Computed values

yttrium aluminum garnet (Y$_3$Al$_5$O$_{12}$), Br$_{\mathrm{O}}$ by DFT-r2SCAN -> local moment on the Br atom (charge +2, in its PAW sphere) 0.07 μB